DFT results

gaseous CoOCl2⁻ (quintet, anion of: dichlorooxocobalt) was studied in ωB97X-D3(BJ), where its zero-point energy equals 0.121 eV. Within ωB97X-D3(BJ), gaseous SiEt(OMe)3 (name: ethyltrimethoxysilane) is found to have a zero-point energy of 5.321 eV. Within ωB97X-D3(BJ), gaseous MeNO2⁻ (doublet, anion of: nitromethane) is found to have a zero-point energy of 1.297 eV, a harmonic wavenumber of the lowest-frequency vibration of 204 cm^-1 and a harmonic wavenumber of the highest-frequency mode of 3140 cm^-1. gaseous AlF(NH2)⁻ (singlet, anion of: amidofluoroaluminium) was studied in ωB97X-D3(BJ), where its zero-point energy equals 0.711 eV, its harmonic wavenumber of the lowest-frequency vibration equals 227 cm^-1 and its harmonic wavenumber of the highest-frequency mode equals 3654 cm^-1. gaseous VO (name: vanadium monoxide) was studied in ωB97X-D3(BJ), where its zero-point energy equals 0.068 eV and its harmonic frequency equals 1091 cm^-1. gaseous WCl3Br2⁺ (singlet, cation of: dibromotrichlorotungsten) was studied in ωB97X-D3(BJ), where its zero-point energy equals 0.174 eV, its harmonic wavenumber of the lowest-frequency vibration equals 42 cm^-1 and its harmonic wavenumber of the highest-frequency mode equals 461 cm^-1. gaseous WF5(OiPr)⁻ (doublet, anion of: pentafluoro(isopropoxo)tungsten) was studied in ωB97X-D3(BJ), where its zero-point energy equals 2.968 eV. gaseous SeCl (name: selenium monochloride) was studied in ωB97X-D3(BJ), where its zero-point energy equals 0.029 eV and its harmonic frequency equals 467 cm^-1. Within ωB97X-D3(BJ), gaseous AlCl2(OPh)⁺ (doublet, cation of: dichloro(phenoxo)aluminium) is found to have a zero-point energy of 2.687 eV. Within ωB97X-D3(BJ), gaseous CoHCl⁺ (triplet, rearranged, cation of: chlorohydridocobalt) is found to have a zero-point energy of 0.227 eV. Within ωB97X-D3(BJ), gaseous TiCl(OH)⁻ (doublet, anion of: chloro(hydroxo)titanium) is found to have a zero-point energy of 0.349 eV. gaseous AlH2(NCO)⁻ (doublet, anion of: dihydrido(isocyanato)aluminium) was studied in ωB97X-D3(BJ), where its zero-point energy equals 0.685 eV, its harmonic wavenumber of the lowest-frequency vibration equals 62 cm^-1 and its harmonic wavenumber of the highest-frequency mode equals 2346 cm^-1. Within ωB97X-D3(BJ), gaseous TiCp(NMe2)3 (name: (cyclopentadienyl)tris(dimethylamido)titanium) is found to have a zero-point energy of 9.067 eV. Within ωB97X-D3(BJ), gaseous PbMe2⁻ (doublet, anion of: dimethyllead) is found to have a zero-point energy of 1.864 eV. Within ωB97X-D3(BJ), gaseous In(O2CH)⁺ (doublet, cation of: (formato)indium) is found to have a zero-point energy of 0.630 eV, a harmonic wavenumber of the lowest-frequency vibration of 302 cm^-1 and a harmonic wavenumber of the highest-frequency mode of 3125 cm^-1. gaseous AlMe(NCO)⁻ (singlet, anion of: (isocyanato)(methyl)aluminium) was studied in ωB97X-D3(BJ), where its zero-point energy equals 1.283 eV, its harmonic wavenumber of the lowest-frequency vibration equals 48 cm^-1 and its harmonic wavenumber of the highest-frequency mode equals 3083 cm^-1. gaseous PO2H⁻ (doublet, anion of: hydridodioxophosphorus) was studied in ωB97X-D3(BJ), where its zero-point energy equals 0.405 eV. Within ωB97X-D3(BJ), gaseous Te(SiMe3)2⁻ (doublet, anion of: bis(trimethylsilyl)tellurium) (remark: the ion is at best metastable) is found to have a zero-point energy of 6.040 eV. gaseous SnF(NH2)⁺ (doublet, cation of: amidofluorotin) was studied in ωB97X-D3(BJ), where its zero-point energy equals 0.675 eV, its harmonic wavenumber of the lowest-frequency vibration equals 168 cm^-1 and its harmonic wavenumber of the highest-frequency mode equals 3532 cm^-1. gaseous SnFCl2 (name: dichlorofluorotin) was studied in ωB97X-D3(BJ), where its zero-point energy equals 0.110 eV. gaseous MoClBr4 (name: tetrabromochloromolybdenum) was studied in ωB97X-D3(BJ), where its zero-point energy equals 0.146 eV, its harmonic wavenumber of the lowest-frequency vibration equals 9 cm^-1 and its harmonic wavenumber of the highest-frequency mode equals 486 cm^-1. Within ωB97X-D3(BJ), gaseous AsS⁻ (triplet, anion of: arsenic monosulfide) is found to have a zero-point energy of 0.032 eV and a harmonic frequency of 514 cm^-1. gaseous Sn(acac)2⁻ (doublet, anion of: bis(acetylacetonato)tin) was studied in ωB97X-D3(BJ), where its zero-point energy equals 6.055 eV. gaseous MoO2I (name: iododioxomolybdenum) was studied in ωB97X-D3(BJ), where its zero-point energy equals 0.184 eV. gaseous InH3(PMe3)⁺ (doublet, in loosely held pieces, cation of: trihydrido(trimethylphosphine)indium) was studied in ωB97X-D3(BJ), where its zero-point energy equals 3.629 eV. Within ωB97X-D3(BJ), gaseous Hf(iPr)Cl3⁺ (doublet, cation of: trichloro(isopropyl)hafnium) is found to have a zero-point energy of 2.566 eV. gaseous AlCl2(NHtBu)⁻ (doublet, anion of: (tert-butylamido)dichloroaluminium) was studied in ωB97X-D3(BJ), where its zero-point energy equals 3.831 eV. gaseous As(SH)3 (name: tris(sulfanyl)arsine) was studied in ωB97X-D3(BJ), where its zero-point energy equals 0.805 eV, its harmonic wavenumber of the lowest-frequency vibration equals 116 cm^-1 and its harmonic wavenumber of the highest-frequency mode equals 2740 cm^-1. Within ωB97X-D3(BJ), gaseous [Cu(iPr-amd)]2 (name: (N,N'-diisopropylacetamidinato)copper dimer) is found to have a zero-point energy of 13.463 eV. gaseous [(AlH3)2]⁺ (doublet, cation of: aluminium trihydride dimer) was studied in ωB97X-D3(BJ), where its zero-point energy equals 1.157 eV, its harmonic wavenumber of the lowest-frequency vibration equals 264 cm^-1 and its harmonic wavenumber of the highest-frequency mode equals 2056 cm^-1. Within ωB97X-D3(BJ), gaseous InCl(NH2) (name: amidochloroindium) is found to have a zero-point energy of 0.694 eV, a harmonic wavenumber of the lowest-frequency vibration of 110 cm^-1 and a harmonic wavenumber of the highest-frequency mode of 3641 cm^-1. gaseous AlF2Br (name: bromodifluoroaluminium) was studied in ωB97X-D3(BJ), where its zero-point energy equals 0.174 eV.